trigonal SiO₂ (silica) in P3₁21, #152, α-quartz structure, uniaxial tension along [101̄0], all other stress components relaxed
functional: DFT-PBEsol
σ_true at 41.2% tensile strain: 63.4 GPa
σ_true at 41.9% tensile strain: 64.3 GPa

cubic Cu (copper) in Fm3̄m, #225, stretched along [111], otherwise unconstrained
functional: DFT-PBEsol
remark: past the first instability in r2SCAN
σ_true at 12.5% tensile strain: 20.8 GPa
σ_true at 15% tensile strain: 22.8 GPa
σ_true at 17.5% tensile strain: 24.2 GPa
σ_true at 20% tensile strain: 25.1 GPa
σ_true at 22.5% tensile strain: 25.5 GPa
σ_true at 25% tensile strain: 25.5 GPa

monoclinic Ga₂O₃ (gallium oxide) in C2/m, #12, β-Ga2O3 structure, b < c < a, β = 104°, uniaxial tensile stress along [001]
functional: RPBE
σ_true at 11.2% tensile strain: 17.9 GPa
σ_true at 11.6% tensile strain: 17.9 GPa

BN in F-43m, in tension along [111], other stresses relaxed
functional: DFT-r2SCAN
σ_true at 1% tensile strain: 9.63 GPa
σ_true at 2.5% tensile strain: 22.7 GPa
σ_true at 5% tensile strain: 40.7 GPa
σ_true at 7.5% tensile strain: 52.8 GPa
σ_true at 8.8% tensile strain: 55.1 GPa
σ_true at 9.5% tensile strain: 55.7 GPa

AlN in P63mc, ordered alloy with C on 1 of 8 N sites, wurtzite structure, neutral Al8N7C cell of symmetry Cm, in tension along [0001], other stresses relaxed
functional: DFT-PBEsol
remark: the cell distorts with no load, and only one orientation of that was followed
σ_true at 1% tensile strain: 2.72 GPa
σ_true at 2.5% tensile strain: 7.41 GPa
σ_true at 5% tensile strain: 15.7 GPa
σ_true at 7.5% tensile strain: 23.6 GPa
σ_true at 10% tensile strain: 30.7 GPa
σ_true at 12.5% tensile strain: 36.1 GPa

cubic RuAl (ruthenium aluminide) in Pm3̄m, #221, constant hydrostatic P = 4 GPa, tension ∥ [100], other σij relaxed, σ and ε referenced to the state under P alone
functional: DFT-PBEsol
σ_true at 1% tensile strain: 2.37 GPa
σ_true at 2.5% tensile strain: 5.73 GPa
σ_true at 5% tensile strain: 10.8 GPa
σ_true at 7.5% tensile strain: 15.3 GPa
σ_true at 10% tensile strain: 19.1 GPa
σ_true at 12.5% tensile strain: 22.4 GPa

cubic TiN (titanium nitride) in Fm3̄m, #225, stretched along [111], otherwise unconstrained
functional: RPBE
remark: past the first instability in r2SCAN
σ_true at 47.5% tensile strain: 94.2 GPa

orthorhombic TiSi₂ (titanium disilicide) in Fddd, #70, C54 phase, b < a < c, uniaxial tension along [011], all other stress components relaxed
functional: DFT-PBEsol
remark: past the first instability in r2SCAN
σ_true at 12.5% tensile strain: 26.0 GPa
σ_true at 15% tensile strain: 27.5 GPa
σ_true at 17.5% tensile strain: 28.3 GPa
σ_true at 20% tensile strain: 27.6 GPa

rhombohedral Al₂O₃ (alumina) in R3̄c, #167, corundum lattice, stretched along [101̄1] with full lateral and shear relaxation
functional: RPBE
σ_true at 15% tensile strain: 23.2 GPa

cubic C (carbon) in Fd3̄m, #227, stretched along [111], otherwise unconstrained
functional: RPBE
σ_true at 1% tensile strain: 11.0 GPa
σ_true at 2.5% tensile strain: 26.2 GPa
σ_true at 5% tensile strain: 47.6 GPa
σ_true at 7.5% tensile strain: 64.0 GPa
σ_true at 10% tensile strain: 75.0 GPa
σ_true at 12.5% tensile strain: 79.1 GPa

LiNbO3 in R3c, LiNbO3-type structure, in tension along [10-11], other stresses relaxed
functional: RPBE
σ_true at 1% tensile strain: 1.02 GPa
σ_true at 2.5% tensile strain: 2.41 GPa
σ_true at 5% tensile strain: 4.36 GPa
σ_true at 6.2% tensile strain: 4.81 GPa

hexagonal TaN (tantalum nitride) in P6̄m2, #187, WC-type, [21̄1̄0] tension under a constant hydrostatic pressure of 8 GPa, other stress components relaxed, stress and strain relative to the hydrostatic state
functional: RPBE
σ_true at 15% tensile strain: 55.3 GPa
σ_true at 17.5% tensile strain: 59.4 GPa
σ_true at 20% tensile strain: 62.1 GPa
σ_true at 22.5% tensile strain: 63.1 GPa
σ_true at 25% tensile strain: 63.1 GPa
σ_true at 26.2% tensile strain: 62.9 GPa

SiC in F-43m, in tension along [110], other stresses relaxed
functional: DFT-r2SCAN
σ_true at 15% tensile strain: 47.4 GPa
σ_true at 17.5% tensile strain: 51.1 GPa
σ_true at 20% tensile strain: 53.7 GPa
σ_true at 22.5% tensile strain: 55.3 GPa
σ_true at 25% tensile strain: 56.3 GPa
σ_true at 27.5% tensile strain: 56.8 GPa

GaAs in F-43m, ordered alloy with P on 1 of 8 As sites, neutral Ga8As7P cell of symmetry F-43m, in tension along [111], other stresses relaxed
functional: DFT-PBEsol
σ_true at 1% tensile strain: 1.34 GPa
σ_true at 2.5% tensile strain: 3.25 GPa
σ_true at 5% tensile strain: 6.21 GPa
σ_true at 7.5% tensile strain: 8.76 GPa
σ_true at 10% tensile strain: 10.9 GPa
σ_true at 12.5% tensile strain: 12.3 GPa

tetragonal In (indium) in I4/mmm, #139, body-centred tetragonal structure, in tension along [001], other stresses relaxed
functional: RPBE
remark: in r2SCAN the structure is unstable, or nearly so, even before it's strained
σ_true at 1% tensile strain: 0.01 GPa
σ_true at 2.5% tensile strain: 0.02 GPa
σ_true at 5% tensile strain: 0.12 GPa
σ_true at 7.5% tensile strain: 0.36 GPa
σ_true at 10% tensile strain: 0.67 GPa
σ_true at 12.5% tensile strain: 1.04 GPa

cubic Ir (iridium) in Fm3̄m, #225, stretched along [221], otherwise unconstrained
functional: DFT-r2SCAN
remark: past the first instability in r2SCAN
σ_true at 7.5% tensile strain: 32.6 GPa
σ_true at 8.8% tensile strain: 34.5 GPa
σ_true at 10% tensile strain: 35.3 GPa
σ_true at 11.2% tensile strain: 35.0 GPa
σ_true at 12.5% tensile strain: 32.2 GPa

cubic Al (aluminum) in Fm3̄m, #225, stretched along [110], otherwise unconstrained
functional: DFT-PBEsol
σ_true at 1% tensile strain: 0.82 GPa
σ_true at 2.5% tensile strain: 1.91 GPa
σ_true at 5% tensile strain: 3.41 GPa
σ_true at 7.5% tensile strain: 4.35 GPa
σ_true at 10% tensile strain: 4.77 GPa
σ_true at 12.5% tensile strain: 4.98 GPa

Si3N4 in P63/m, β-Si3N4-type structure, in tension along [10-11], other stresses relaxed
functional: RPBE
σ_true at 1% tensile strain: 3.02 GPa
σ_true at 2.5% tensile strain: 7.62 GPa
σ_true at 5% tensile strain: 15.3 GPa
σ_true at 7.5% tensile strain: 23.0 GPa
σ_true at 10% tensile strain: 30.3 GPa
σ_true at 12.5% tensile strain: 37.3 GPa

orthorhombic NiSi (nickel monosilicide) in Pnma, #62, MnP-type, b < a < c, uniaxial tension along [100], all other stress components relaxed
functional: DFT-PBEsol
remark: not well converged with the k-mesh, so an early peak may not be real
σ_true at 7.5% tensile strain: 4.80 GPa
σ_true at 8.1% tensile strain: 4.90 GPa
σ_true at 8.8% tensile strain: 4.98 GPa
σ_true at 9.4% tensile strain: 5.17 GPa
σ_true at 10% tensile strain: 5.47 GPa
σ_true at 12.5% tensile strain: 8.17 GPa

cubic Ge (germanium) in Fd3̄m, #227, under uniaxial strain perpendicular to (100), in-plane lattice parameters fixed
functional: DFT-r2SCAN
σ_true at 1.2% tensile strain: 1.45 GPa
σ_true at 3% tensile strain: 3.57 GPa
σ_true at 6% tensile strain: 6.85 GPa
σ_true at 9% tensile strain: 9.61 GPa
σ_true at 12% tensile strain: 12.1 GPa
σ_true at 15% tensile strain: 14.0 GPa

GaN (gallium nitride) in P6₃mc, #186, periodically ordered alloy containing 1 In_Ga per 6 Ga lattice sites, wurtzite, charge-neutral Ga₅InN₆ supercell, space group P31m, uniaxial tension along [0001], other stress components relaxed
functional: DFT-PBEsol
σ_true at 1% tensile strain: 3.06 GPa
σ_true at 2.5% tensile strain: 7.68 GPa
σ_true at 5% tensile strain: 15.0 GPa
σ_true at 7.5% tensile strain: 21.7 GPa
σ_true at 10% tensile strain: 27.0 GPa
σ_true at 12.5% tensile strain: 30.1 GPa

PtAl2 in Fm-3m, fluorite-type structure, in tension along [100], other stresses relaxed
functional: DFT-r2SCAN
remark: past the first instability in r2SCAN
σ_true at 25% tensile strain: 21.4 GPa
σ_true at 27.5% tensile strain: 23.7 GPa
σ_true at 30% tensile strain: 26.1 GPa
σ_true at 32.5% tensile strain: 28.6 GPa
σ_true at 35% tensile strain: 30.9 GPa
σ_true at 37.5% tensile strain: 32.9 GPa

cubic Si (silicon) in Fd3̄m, #227, stretched along [110], otherwise unconstrained
functional: RPBE
σ_true at 1% tensile strain: 1.53 GPa
σ_true at 2.5% tensile strain: 3.70 GPa
σ_true at 5% tensile strain: 7.03 GPa
σ_true at 7.5% tensile strain: 9.95 GPa
σ_true at 10% tensile strain: 12.4 GPa
σ_true at 12.5% tensile strain: 14.5 GPa

tetragonal WSi₂ (tungsten disilicide) in I4/mmm, #139, C11b phase, under uniaxial tensile stress along [110]
functional: DFT-PBEsol
remark: past the first instability in r2SCAN
σ_true at 12.5% tensile strain: 36.8 GPa
σ_true at 15% tensile strain: 39.9 GPa
σ_true at 17.5% tensile strain: 42.0 GPa
σ_true at 20% tensile strain: 43.3 GPa
σ_true at 22.5% tensile strain: 43.8 GPa
σ_true at 25% tensile strain: 43.7 GPa